Relaxed structures from a DFT study of Ca on Al's site next to Mg on Al's site in Al2O3 (R-3c)

They can include metastable forms and reference structures, such as a clean host or a free molecule. Learned potentials proposed many of the starting structures, and made any amorphous part.

A periodic cell (Al74CaMgO114, charge -2), relaxed in r2SCAN:
190
Lattice="4.7594 10.9914 -4.332 7.1392 -9.6175 -4.332 -11.8986 -1.3739 -4.332" pbc="T T T"
O -0.707 -1.527 -11.956
O -0.838 1.32 -12.017
O 1.672 0.112 -11.933
Al 0.014 -0.035 -11.046
Al 0.012 -2.746 -10.589
Al 2.369 1.375 -10.595
Ca -2.359 1.365 -10.307
O -3.844 -4.138 -9.753
O 0.927 -4.138 -9.753
O 0.866 -1.339 -9.84
O 5.494 -1.261 -9.752
O -1.328 -0.326 -9.787
O 3.324 0.008 -9.753
O 0.73 1.315 -9.811
O 5.5 1.265 -9.75
O 3.119 2.861 -9.752
O -3.842 4.123 -9.754
O -1.663 5.506 -9.768
O -1.653 -5.418 -9.741
O -1.646 -2.939 -9.742
O 3.131 -2.878 -9.742
O -4.035 -1.267 -9.748
O -4.346 1.249 -9.706
O -1.508 3.16 -9.705
O 0.962 4.156 -9.739
Al -4.76 -5.505 -8.904
Al -0.001 -5.5 -8.903
Al -2.35 -1.438 -8.894
Al 2.394 -1.372 -8.91
Al 7.141 -1.371 -8.904
Al 4.764 2.746 -8.905
Al -4.808 2.772 -8.894
Al 0.046 2.763 -8.899
Al -2.386 6.913 -8.906
Al -4.754 -8.263 -8.43
Al -2.38 -4.142 -8.421
Al 2.379 -4.122 -8.426
Al -4.806 0.004 -8.429
Mg 0.017 -0.044 -8.368
Al 4.756 -0.005 -8.421
Al 9.52 0 -8.425
Al 2.391 4.131 -8.424
Al -2.336 4.173 -8.421
Al -4.768 8.24 -8.422
O 8.706 1.435 -7.684
O 8.787 4.103 -7.673
O -0.913 -9.615 -7.583
O -3.088 -8.34 -7.608
O -0.726 -6.767 -7.574
O -5.472 -6.742 -7.599
O -3.298 -5.496 -7.577
O 1.46 -5.502 -7.588
O -0.728 -4.261 -7.574
O -5.488 -4.227 -7.591
O 4.032 -4.242 -7.585
O -3.145 -2.666 -7.588
O 1.655 -2.655 -7.574
O 6.419 -2.645 -7.577
O -5.696 -1.374 -7.576
O 3.877 -1.403 -7.589
O 8.6 -1.386 -7.584
O -3.11 -0.093 -7.622
O 1.772 -0.139 -7.551
O 6.401 -0.127 -7.586
O 4.03 1.489 -7.59
O -0.783 1.598 -7.591
O -3.308 2.752 -7.618
O 1.469 2.757 -7.583
O 6.196 2.754 -7.597
O -5.502 4.01 -7.582
O 4.025 4.015 -7.579
O -7.87 5.587 -7.582
O -3.103 5.621 -7.578
O 1.66 5.617 -7.574
O -5.665 6.833 -7.622
O -0.917 6.897 -7.566
O -3.11 8.14 -7.584
O -0.988 -1.493 -7.509
O -5.524 1.486 -7.53
O -0.708 4.084 -7.529
Al -7.129 -6.855 -6.756
Al -2.382 1.384 -6.754
Al 7.126 1.373 -6.757
Al -2.378 -6.87 -6.737
Al 2.384 -6.871 -6.739
Al -0.001 -2.769 -6.731
Al 4.768 -2.761 -6.74
Al 9.523 -2.758 -6.734
Al -4.769 -2.747 -6.742
Al -7.158 1.373 -6.725
Al 2.381 1.364 -6.747
Al -4.755 5.494 -6.742
Al 0.012 5.526 -6.721
Al 4.757 5.493 -6.737
Al -2.376 9.625 -6.736
Al 2.393 -9.612 -6.251
Al 0.003 -5.503 -6.257
Al 4.758 -5.512 -6.251
Al -7.144 -1.363 -6.258
Al -2.365 -1.395 -6.262
Al 2.385 -1.37 -6.269
Al 7.143 -1.373 -6.253
Al -9.526 2.738 -6.258
Al -4.772 2.739 -6.259
Al 4.758 2.734 -6.252
Al -0.025 2.768 -6.272
Al -2.374 6.872 -6.253
Al 2.384 6.874 -6.255
Al 7.141 6.869 -6.261
Al -4.767 -5.49 -6.247
O 0.914 9.59 -5.452
O 3.11 -8.12 -5.433
O 0.919 -6.869 -5.419
O 5.69 -6.877 -5.433
O -1.635 -5.601 -5.408
O 3.09 -5.585 -5.449
O 7.87 -5.609 -5.423
O -8.796 -4.001 -5.421
O -4.033 -4.003 -5.409
O 0.727 -4.016 -5.414
O 5.485 -4.02 -5.417
O -1.467 -2.769 -5.377
O -6.214 -2.718 -5.411
O 3.302 -2.747 -5.418
O -8.787 -1.487 -5.422
O -4.024 -1.478 -5.425
O 0.729 -1.494 -5.412
O 5.49 -1.502 -5.409
O -6.414 0.111 -5.405
O -1.653 0.115 -5.427
O 3.098 0.101 -5.387
O 5.592 1.311 -5.431
O -8.595 1.37 -5.418
O -3.839 1.375 -5.422
O 0.91 1.376 -5.432
O -6.416 2.638 -5.402
O -1.663 2.649 -5.4
O 3.1 2.633 -5.417
O -4.028 4.222 -5.426
O 0.732 4.236 -5.401
O 5.443 4.249 -5.408
O -1.456 5.51 -5.396
O 3.285 5.498 -5.41
O 0.734 6.76 -5.411
O 5.484 6.756 -5.424
O 3.11 8.346 -5.425
Al -2.383 -4.127 -4.564
Al 2.379 -4.118 -4.579
Al -9.52 -0.006 -4.576
Al -4.758 0.002 -4.575
Al -0.002 -0.002 -4.586
Al 4.735 -0.024 -4.571
Al -2.382 4.128 -4.569
Al 2.374 4.115 -4.574
Al 4.76 8.241 -4.577
Al 4.765 -8.248 -4.498
Al 2.389 -6.863 -4.1
Al 4.761 -2.751 -4.094
Al -4.754 -2.739 -4.091
Al -0.008 -2.749 -4.09
Al -7.138 1.373 -4.085
Al -2.378 1.378 -4.099
Al 2.374 1.369 -4.097
Al 0.002 5.491 -4.083
Al 4.739 5.496 -4.092
O 1.643 -5.381 -3.255
O 3.83 -4.106 -3.256
O -3.109 -2.858 -3.25
O 1.646 -2.858 -3.252
O -5.487 -1.255 -3.256
O -0.733 -1.263 -3.256
O -3.301 0.001 -3.263
O 1.452 -0.004 -3.259
O -5.486 1.265 -3.254
O -0.73 1.261 -3.263
O -3.111 2.858 -3.254
O 1.647 2.857 -3.258
O -0.918 -4.125 -3.238
O 4.027 -1.269 -3.247
O 4.014 1.261 -3.233
O -0.921 4.121 -3.248
O 3.827 4.117 -3.248
O 1.65 5.38 -3.245
Al -2.381 -1.37 -2.406
Al 2.372 -1.372 -2.409
Al -0.004 2.741 -2.408
Al -0.009 0.003 -1.925
O 0.921 -1.373 -1.097
O -1.66 -0.121 -1.106
O 0.758 1.488 -1.127
